Calculated properties

Within DFT-r2SCAN, bismuth iridium oxide (Bi₅Ir₂O₁₂) (No. 12) is found to have a visible light transmittance of a film 10 nm thick of 74 %, a plasmonic figure of merit −ε′/ε″ at 633 nm of 0.00, a 633 nm reflectivity of 20 %, an absolute reflectance anisotropy between polarizations at 633 nm of 11 points, an imaginary part of the interband dielectric function averaged over 800–2500 nm of 7.4 and an average C_abs/V of a small sphere in water (λ = 700–1350 nm) of 8.7 μm² per μm³. Cu₂ZnGeTe₃S (No. 8) was studied in r2SCAN+rVV10, where its visible light transmittance of a film 10 nm thick equals 54 %, its plasmonic figure of merit −ε′/ε″ at 633 nm equals 0.00, its 633 nm reflectivity equals 29 %, its absolute reflectance anisotropy between polarizations at 633 nm equals 3 points, its imaginary part of the interband dielectric function averaged over 800–2500 nm equals 6.1 and its average C_abs/V of a small sphere in water (λ = 700–1350 nm) equals 4.0 μm² per μm³. Within DFT-r2SCAN, barium tantalum oxide (Ba₂TaO₄) (No. 62) is found to have a visible light transmittance of a film 10 nm thick of 85 %, a plasmonic figure of merit −ε′/ε″ at 633 nm of 0.00, a 633 nm reflectivity of 13 %, an absolute reflectance anisotropy between polarizations at 633 nm of 1 points, an imaginary part of the interband dielectric function averaged over 800–2500 nm of 1.7 and an average C_abs/V of a small sphere in water (λ = 700–1350 nm) of 4.3 μm² per μm³. Within DFT-r2SCAN, BiCuS (P1) is found to have a visible light transmittance of a film 10 nm thick of 27 %, a plasmonic figure of merit −ε′/ε″ at 633 nm of 0.00, a 633 nm reflectivity of 46 %, an absolute reflectance anisotropy between polarizations at 633 nm of 11 points and a redness minus yellowness (a* − b*) of -1.0.